Relaxed structures from a DFT study of Cu on Ge's site at the perfect screw dislocation in Ge (Fd-3m)

They can include metastable forms and reference structures, such as a clean host or a free molecule. Learned potentials proposed many of the starting structures, and made any amorphous part.

The defect in the dipole's cell (CuGe575, charge -1), relaxed in r2SCAN:
576
Lattice="21.2816 -19.7002 2.0054 20.7081 19.7002 -2.014 0 0 16.0607" pbc="T T T"
Ge 30.174 10.248 -1.013
Ge 27.84 9.476 -0.789
Ge 13.868 6.906 -0.656
Ge 13.871 9.364 -0.72
Ge 25.519 6.209 -0.598
Ge 16.189 10.207 -0.583
Ge 23.177 10.275 -0.578
Ge 25.488 13.585 -0.615
Ge 18.555 6.136 -0.489
Ge 20.87 6.979 -0.484
Ge 20.857 9.439 -0.528
Ge 16.186 12.668 -0.547
Ge 23.169 12.739 -0.52
Ge 18.502 13.508 -0.474
Ge 18.588 3.678 -0.34
Ge 18.476 15.967 -0.337
Ge 20.783 16.819 -0.316
Ge 20.72 19.276 -0.057
Ge 16.446 0.379 -0.026
Ge 23.315 0.433 0.013
Ge 40.815 0.404 0.001
Ge 14.189 -0.473 0.055
Ge 27.872 -0.176 0.094
Ge 5.838 0.472 0.086
Ge 30.145 0.569 0.277
Ge 14.116 -2.937 0.38
Ge 5.715 2.922 0.377
Ge 36.073 3.623 0.392
Ge 25.755 -3.6 0.46
Ge 33.758 2.759 0.508
Ge 28.048 -2.677 0.619
Ge 8.047 3.675 0.632
Ge 11.827 -6.296 0.746
Ge 11.836 -3.875 0.67
Ge 8.046 6.155 0.738
Ge 30.458 -6.956 0.884
Ge 31.352 6.959 0.862
Ge 31.358 9.422 0.942
Ge 30.462 -9.426 0.959
Ge 10.359 9.427 1.017
Ge 9.473 -6.99 1.079
Ge 10.36 6.958 1.096
Ge 32.774 -6.157 1.238
Ge 28.963 3.832 1.236
Ge 28.999 6.257 1.186
Ge 12.697 10.198 1.241
Ge 26.677 10.28 1.272
Ge 26.674 12.751 1.339
Ge 32.768 -3.676 1.351
Ge 7.065 -2.777 1.437
Ge 12.753 2.8 1.409
Ge 26.715 2.775 1.41
Ge 15.051 6.107 1.401
Ge 24.361 6.99 1.437
Ge 17.362 9.401 1.441
Ge 24.353 9.456 1.413
Ge 15.012 13.486 1.449
Ge 22.041 6.157 1.529
Ge 17.372 6.941 1.491
Ge 19.68 10.241 1.48
Ge 19.668 12.7 1.527
Ge 21.983 13.54 1.512
Ge 4.75 -3.645 1.559
Ge 35.105 -2.935 1.592
Ge 15.072 3.645 1.554
Ge 10.754 -0.568 1.677
Ge 19.763 2.853 1.703
Ge 22.072 3.697 1.671
Ge 21.951 15.999 1.66
Ge 34.985 -0.486 1.877
Ge 17.537 -0.452 2.044
Ge 2.293 0.439 1.987
Ge 12.969 0.371 1.969
Ge 19.838 0.398 1.993
Ge 37.303 0.374 1.983
Cu 26.644 0.493 1.96
Ge 6.975 -0.34 2.116
Ge 24.496 -0.297 2.095
Ge 20.041 -16.84 2.272
Ge 22.346 -15.982 2.297
Ge 22.253 -3.682 2.326
Ge 17.595 -2.91 2.288
Ge 37.255 2.824 2.35
Ge 22.323 -13.522 2.436
Ge 19.958 -6.996 2.449
Ge 15.288 -3.755 2.389
Ge 24.539 -2.768 2.392
Ge 4.544 3.743 2.39
Ge 17.657 -12.765 2.475
Ge 24.637 -12.679 2.516
Ge 17.649 -10.303 2.53
Ge 19.967 -9.457 2.49
Ge 15.3 -6.213 2.528
Ge 22.271 -6.143 2.466
Ge 15.337 -13.608 2.562
Ge 24.636 -10.216 2.553
Ge 26.957 -6.907 2.637
Ge 10.624 -2.894 2.616
Ge 32.518 3.616 2.64
Ge 12.984 -9.5 2.732
Ge 26.952 -9.368 2.697
Ge 12.988 -7.049 2.741
Ge 29.295 -3.629 2.722
Ge 29.293 -6.108 2.825
Ge 9.201 3.01 2.766
Ge 32.537 6.089 2.79
Ge 30.031 0.541 2.928
Ge 9.103 0.599 3.049
Ge 30.172 10.252 3.007
Ge 33.978 -7.048 3.241
Ge 8.298 -6.135 3.158
Ge 30.158 2.96 3.167
Ge 11.549 6.118 3.175
Ge 8.315 -3.659 3.282
Ge 11.553 3.646 3.319
Ge 27.845 6.988 3.258
Ge 13.863 9.4 3.302
Ge 27.841 9.456 3.254
Ge 31.613 -2.882 3.382
Ge 25.54 6.115 3.409
Ge 13.873 6.934 3.366
Ge 16.19 10.215 3.433
Ge 23.173 10.265 3.433
Ge 25.483 13.572 3.388
Ge 25.573 3.61 3.489
Ge 18.546 6.127 3.523
Ge 20.864 6.97 3.525
Ge 20.853 9.429 3.484
Ge 16.18 12.674 3.467
Ge 23.166 12.728 3.49
Ge 18.496 13.515 3.543
Ge 36.281 -3.755 3.594
Ge 3.546 -2.84 3.628
Ge 16.262 2.817 3.622
Ge 38.589 -2.911 3.694
Ge 27.834 -0.482 3.743
Ge 23.236 2.857 3.697
Ge 18.576 3.667 3.669
Ge 18.471 15.976 3.683
Ge 20.778 16.824 3.705
Ge 38.537 -0.453 3.934
Ge 3.381 -0.394 3.984
Ge 16.305 0.37 3.997
Ge 23.23 0.402 4.011
Ge 33.962 0.365 4.013
Ge 40.838 0.401 3.988
Ge 20.697 19.279 3.986
Ge 13.986 -0.489 4.106
Ge 20.96 -0.431 4.052
Ge 5.638 0.459 4.067
Ge 23.522 -16.807 4.277
Ge 18.861 -16.028 4.316
Ge 18.758 -3.737 4.316
Ge 21.06 -2.883 4.294
Ge 31.737 -0.55 4.31
Ge 18.785 -6.194 4.449
Ge 25.757 -3.631 4.436
Ge 14.111 -2.939 4.394
Ge 5.713 2.924 4.393
Ge 36.057 3.641 4.419
Ge 18.833 -13.567 4.461
Ge 25.808 -13.498 4.526
Ge 21.15 -12.719 4.455
Ge 21.142 -10.258 4.5
Ge 23.46 -9.413 4.546
Ge 16.472 -7.034 4.523
Ge 23.455 -6.95 4.496
Ge 14.157 -12.797 4.617
Ge 16.475 -9.494 4.553
Ge 25.772 -6.099 4.6
Ge 11.779 -3.692 4.646
Ge 28.09 -2.792 4.621
Ge 33.736 2.794 4.555
Ge 28.129 -12.681 4.702
Ge 14.16 -10.34 4.689
Ge 28.129 -10.222 4.719
Ge 11.779 -6.173 4.748
Ge 7.991 3.862 4.688
Ge 8.001 6.283 4.77
Ge 30.464 -6.976 4.904
Ge 31.35 6.937 4.867
Ge 30.458 -9.438 4.972
Ge 10.363 9.435 5.035
Ge 31.353 9.405 4.952
Ge 9.464 -6.978 5.104
Ge 10.356 6.973 5.105
Ge 32.821 -6.292 5.237
Ge 29.037 6.125 5.22
Ge 32.833 -3.872 5.315
Ge 29.032 3.642 5.308
Ge 12.694 10.213 5.287
Ge 26.661 10.298 5.282
Ge 7.074 -2.819 5.419
Ge 15.049 6.092 5.415
Ge 24.361 6.961 5.429
Ge 24.353 9.436 5.412
Ge 26.658 12.758 5.356
Ge 12.762 2.763 5.458
Ge 26.709 2.855 5.549
Ge 22.035 6.158 5.539
Ge 17.37 6.936 5.507
Ge 17.361 9.398 5.455
Ge 19.682 10.239 5.492
Ge 19.672 12.7 5.537
Ge 15.015 13.486 5.473
Ge 21.99 13.544 5.523
Ge 4.756 -3.666 5.56
Ge 35.111 -2.938 5.606
Ge 15.079 3.624 5.574
Ge 9.071 0.552 5.692
Ge 19.754 2.852 5.712
Ge 22.065 3.701 5.676
Ge 21.962 16.006 5.671
Ge 26.843 0.401 5.838
Ge 35.187 -0.475 5.924
Ge 17.515 -0.459 6.021
Ge 6.856 -0.389 5.98
Ge 24.498 -0.389 6.015
Ge 19.791 0.399 5.994
Ge 37.445 0.375 6.006
Ge 12.851 0.326 6.136
Ge 2.289 0.436 6.055
Ge 20.047 -16.845 6.282
Ge 22.352 -15.993 6.308
Ge 22.248 -3.688 6.336
Ge 17.582 -2.913 6.295
Ge 22.327 -13.533 6.45
Ge 15.278 -3.763 6.41
Ge 24.561 -2.836 6.388
Ge 37.273 2.82 6.352
Ge 4.541 3.742 6.403
Ge 17.655 -12.757 6.493
Ge 24.641 -12.689 6.531
Ge 17.649 -10.297 6.547
Ge 19.967 -9.453 6.508
Ge 19.96 -6.994 6.467
Ge 15.296 -6.222 6.534
Ge 22.275 -6.147 6.479
Ge 15.336 -13.598 6.589
Ge 24.633 -10.23 6.568
Ge 26.951 -6.948 6.644
Ge 9.201 2.877 6.634
Ge 12.974 -9.504 6.715
Ge 26.958 -9.413 6.705
Ge 12.976 -7.043 6.705
Ge 29.288 -3.692 6.721
Ge 32.5 3.629 6.693
Ge 10.626 -3.022 6.779
Ge 32.52 6.104 6.816
Ge 29.282 -6.15 6.853
Ge 31.719 -0.621 6.942
Ge 30.17 10.243 7.017
Ge 10.722 -0.612 7.066
Ge 8.277 -6.134 7.182
Ge 31.631 -3.031 7.246
Ge 11.526 6.115 7.185
Ge 27.834 7.013 7.227
Ge 27.837 9.466 7.241
Ge 33.976 -7.03 7.308
Ge 8.276 -3.663 7.328
Ge 30.187 2.863 7.348
Ge 11.51 3.64 7.304
Ge 13.87 9.364 7.312
Ge 25.525 6.166 7.437
Ge 13.867 6.906 7.375
Ge 16.188 10.207 7.448
Ge 23.181 10.266 7.439
Ge 25.489 13.583 7.413
Ge 18.554 6.136 7.54
Ge 20.872 6.977 7.542
Ge 20.858 9.436 7.499
Ge 16.186 12.667 7.483
Ge 23.171 12.733 7.502
Ge 36.28 -3.757 7.607
Ge 3.567 -2.843 7.634
Ge 16.282 2.825 7.649
Ge 25.54 3.703 7.556
Ge 18.501 13.508 7.556
Ge 38.585 -2.91 7.72
Ge 23.226 2.882 7.706
Ge 18.589 3.679 7.687
Ge 18.478 15.966 7.694
Ge 20.784 16.821 7.714
Ge 33.847 0.319 7.875
Ge 38.536 -0.456 8.001
Ge 3.522 -0.393 8.006
Ge 20.976 -0.422 8.024
Ge 27.836 -0.401 8.018
Ge 16.436 0.38 8.014
Ge 23.28 0.427 7.974
Ge 40.817 0.404 8.031
Ge 20.724 19.277 7.972
Ge 14.181 -0.474 8.093
Ge 5.838 0.472 8.116
Ge 23.516 -16.805 8.303
Ge 18.87 -16.022 8.325
Ge 18.756 -3.726 8.325
Ge 21.062 -2.876 8.303
Ge 30.056 0.54 8.304
Ge 14.113 -2.939 8.412
Ge 5.715 2.922 8.408
Ge 36.07 3.622 8.421
Ge 18.84 -13.564 8.472
Ge 21.153 -12.719 8.465
Ge 21.144 -10.26 8.513
Ge 16.465 -7.031 8.539
Ge 23.452 -6.957 8.511
Ge 18.78 -6.186 8.462
Ge 25.751 -3.66 8.458
Ge 33.755 2.756 8.54
Ge 25.81 -13.499 8.551
Ge 14.144 -12.78 8.638
Ge 16.471 -9.491 8.57
Ge 23.46 -9.416 8.559
Ge 25.773 -6.121 8.61
Ge 28.074 -2.819 8.609
Ge 14.144 -10.311 8.702
Ge 11.834 -3.878 8.701
Ge 8.047 3.675 8.664
Ge 28.123 -12.661 8.77
Ge 28.126 -10.207 8.767
Ge 11.824 -6.299 8.777
Ge 8.046 6.156 8.771
Ge 30.465 -6.978 8.926
Ge 31.349 6.964 8.895
Ge 30.465 -9.441 8.998
Ge 31.358 9.426 8.973
Ge 9.471 -6.994 9.109
Ge 10.36 6.958 9.133
Ge 10.357 9.428 9.059
Ge 28.995 6.268 9.224
Ge 32.78 -6.169 9.269
Ge 28.987 3.847 9.298
Ge 12.697 10.196 9.275
Ge 26.677 10.282 9.301
Ge 32.782 -3.691 9.373
Ge 12.752 2.801 9.439
Ge 15.05 6.109 9.431
Ge 24.351 9.46 9.434
Ge 26.675 12.751 9.368
Ge 7.065 -2.777 9.466
Ge 17.372 6.943 9.521
Ge 24.359 7 9.456
Ge 17.363 9.402 9.471
Ge 19.681 10.242 9.507
Ge 15.013 13.484 9.481
Ge 21.985 13.539 9.537
Ge 4.751 -3.647 9.588
Ge 35.113 -2.938 9.623
Ge 26.705 2.91 9.58
Ge 15.071 3.647 9.584
Ge 22.042 6.163 9.559
Ge 19.669 12.7 9.555
Ge 10.751 -0.569 9.71
Ge 19.761 2.856 9.732
Ge 22.068 3.703 9.702
Ge 21.952 15.999 9.688
Ge 34.992 -0.487 9.902
Ge 26.636 0.452 9.944
Ge 24.375 -0.393 10.049
Ge 2.295 0.44 10.017
Ge 12.964 0.373 10.005
Ge 19.845 0.402 10.029
Ge 37.309 0.375 10.01
Ge 17.542 -0.452 10.078
Ge 6.973 -0.341 10.146
Ge 20.041 -16.839 10.301
Ge 22.346 -15.982 10.327
Ge 22.239 -3.692 10.349
Ge 17.596 -2.91 10.32
Ge 15.289 -3.755 10.421
Ge 24.547 -2.839 10.398
Ge 37.261 2.825 10.376
Ge 4.545 3.745 10.421
Ge 22.322 -13.523 10.466
Ge 17.656 -12.765 10.505
Ge 24.636 -12.68 10.547
Ge 19.966 -9.458 10.52
Ge 19.957 -6.997 10.478
Ge 22.271 -6.15 10.492
Ge 15.335 -13.609 10.592
Ge 17.648 -10.303 10.56
Ge 24.635 -10.218 10.584
Ge 15.301 -6.212 10.558
Ge 10.624 -2.895 10.647
Ge 26.951 -9.371 10.728
Ge 26.955 -6.912 10.669
Ge 29.306 -3.641 10.748
Ge 32.547 3.637 10.675
Ge 12.984 -9.499 10.762
Ge 12.988 -7.048 10.771
Ge 9.201 3.009 10.797
Ge 32.546 6.107 10.822
Ge 29.294 -6.115 10.863
Ge 30.099 0.591 10.947
Ge 30.175 10.263 11.038
Ge 9.101 0.598 11.081
Ge 8.298 -6.134 11.187
Ge 30.196 3.002 11.224
Ge 11.55 6.117 11.208
Ge 33.979 -7.051 11.275
Ge 8.314 -3.658 11.312
Ge 27.847 7.013 11.297
Ge 13.865 9.401 11.335
Ge 27.846 9.474 11.288
Ge 31.624 -2.891 11.397
Ge 11.553 3.646 11.351
Ge 13.874 6.935 11.398
Ge 25.484 13.574 11.417
Ge 25.522 6.2 11.463
Ge 20.854 9.433 11.512
Ge 16.192 10.215 11.464
Ge 23.172 10.274 11.458
Ge 16.181 12.674 11.499
Ge 23.165 12.734 11.516
Ge 36.282 -3.758 11.627
Ge 25.539 3.746 11.577
Ge 18.546 6.13 11.552
Ge 20.863 6.974 11.555
Ge 18.497 13.515 11.573
Ge 38.591 -2.912 11.725
Ge 3.546 -2.84 11.657
Ge 16.262 2.818 11.651
Ge 23.236 2.893 11.734
Ge 18.574 3.67 11.699
Ge 18.471 15.976 11.714
Ge 20.778 16.822 11.734
Ge 27.972 -0.325 11.909
Ge 38.544 -0.453 11.96
Ge 3.38 -0.394 12.014
Ge 16.309 0.372 12.029
Ge 33.977 0.373 12.035
Ge 40.843 0.402 12.016
Ge 20.697 19.278 12.017
Ge 13.989 -0.489 12.137
Ge 21.013 -0.413 12.071
Ge 23.301 0.442 12.055
Ge 5.637 0.459 12.098
Ge 23.523 -16.806 12.307
Ge 18.865 -16.026 12.344
Ge 18.77 -3.726 12.345
Ge 21.077 -2.869 12.327
Ge 31.761 -0.563 12.321
Ge 14.114 -2.938 12.425
Ge 5.713 2.924 12.424
Ge 36.075 3.647 12.448
Ge 18.836 -13.565 12.491
Ge 21.152 -12.716 12.485
Ge 21.144 -10.254 12.53
Ge 23.457 -6.943 12.528
Ge 18.793 -6.185 12.479
Ge 25.744 -3.621 12.481
Ge 25.809 -13.496 12.558
Ge 14.166 -12.787 12.649
Ge 16.481 -9.487 12.584
Ge 23.463 -9.407 12.576
Ge 16.478 -7.027 12.553
Ge 25.776 -6.091 12.63
Ge 28.062 -2.756 12.597
Ge 33.759 2.804 12.584
Ge 28.129 -12.677 12.735
Ge 14.166 -10.331 12.719
Ge 11.781 -3.689 12.676
Ge 7.992 3.863 12.719
Ge 28.128 -10.217 12.754
Ge 11.782 -6.168 12.778
Ge 8.002 6.284 12.8
Ge 30.456 -6.956 12.95
Ge 31.359 6.95 12.899
Ge 30.453 -9.426 13.013
Ge 31.358 9.416 12.981
Ge 9.467 -6.971 13.134
Ge 10.356 6.975 13.136
Ge 10.363 9.438 13.066
Ge 32.82 -6.29 13.269
Ge 32.824 -3.872 13.349
Ge 29.045 6.143 13.253
Ge 12.694 10.217 13.319
Ge 26.66 10.31 13.315
Ge 7.074 -2.818 13.449
Ge 29.047 3.663 13.359
Ge 15.051 6.091 13.445
Ge 26.659 12.767 13.388
Ge 12.764 2.761 13.487
Ge 17.371 6.936 13.538
Ge 24.344 7.017 13.473
Ge 17.363 9.398 13.486
Ge 24.342 9.472 13.451
Ge 19.683 10.24 13.523
Ge 15.015 13.488 13.504
Ge 4.756 -3.665 13.59
Ge 35.108 -2.937 13.635
Ge 26.7 2.933 13.586
Ge 15.081 3.624 13.604
Ge 22.032 6.169 13.572
Ge 19.673 12.701 13.568
Ge 21.991 13.543 13.554
Ge 9.07 0.552 13.722
Ge 19.751 2.857 13.741
Ge 22.057 3.711 13.716
Ge 21.962 16.005 13.702
Ge 35.2 -0.473 13.947
Ge 17.539 -0.455 14.041
Ge 6.856 -0.389 14.011
Ge 19.824 0.405 14.02
Ge 37.456 0.379 14.029
Ge 26.851 0.501 13.955
Ge 24.525 -0.357 14.086
Ge 2.289 0.436 14.086
Ge 12.852 0.326 14.165
Ge 20.05 -16.843 14.312
Ge 22.354 -15.99 14.338
Ge 17.591 -2.908 14.326
Ge 15.286 -3.758 14.439
Ge 22.259 -3.671 14.374
Ge 24.57 -2.807 14.437
Ge 37.281 2.823 14.384
Ge 4.541 3.743 14.434
Ge 22.33 -13.528 14.48
Ge 17.662 -12.751 14.524
Ge 19.973 -9.445 14.539
Ge 19.967 -6.985 14.499
Ge 22.283 -6.133 14.513
Ge 15.344 -13.592 14.619
Ge 24.644 -12.682 14.562
Ge 17.655 -10.29 14.577
Ge 24.635 -10.22 14.6
Ge 15.302 -6.216 14.565
Ge 12.98 -9.496 14.746
Ge 26.959 -9.396 14.739
Ge 12.98 -7.036 14.735
Ge 26.948 -6.924 14.683
Ge 9.201 2.876 14.664
Ge 32.528 3.647 14.712
Ge 29.242 -3.588 14.765
Ge 10.627 -3.021 14.808
Ge 32.535 6.117 14.843
Ge 29.263 -6.084 14.884
Ge 31.753 -0.613 14.955
Ge 10.723 -0.612 15.095
Ge 8.279 -6.129 15.213
Ge 11.529 6.113 15.213
Ge 33.973 -7.025 15.342
Ge 31.62 -3.013 15.275
Ge 11.512 3.638 15.332
Ge 27.838 7.025 15.259
Ge 8.276 -3.659 15.359
Ge 30.234 2.884 15.382
Ge 36.276 -3.755 15.639
Ge 25.526 3.763 15.586
Ge 3.567 -2.843 15.664
Ge 16.282 2.826 15.678
Ge 23.228 2.881 15.732
Ge 38.582 -2.909 15.75
Ge 33.87 0.326 15.896
Ge 38.533 -0.455 16.032
Ge 3.521 -0.393 16.037
Ge 21.003 -0.41 16.059
Ge 23.516 -16.804 16.334
Ge 21.072 -2.865 16.344
Ge 18.876 -16.019 16.356
Ge 18.765 -3.718 16.356
Ge 18.845 -13.56 16.503
Ge 21.158 -12.712 16.495
Ge 21.15 -10.251 16.544
Ge 23.462 -6.936 16.548
Ge 18.786 -6.179 16.494
Ge 25.811 -13.497 16.581
Ge 16.477 -9.485 16.601
Ge 23.466 -9.401 16.591
Ge 16.47 -7.025 16.57
Ge 14.156 -12.769 16.667
Ge 14.151 -10.303 16.733
Ge 25.78 -6.078 16.65
Ge 28.123 -12.657 16.799
Ge 28.126 -10.201 16.796
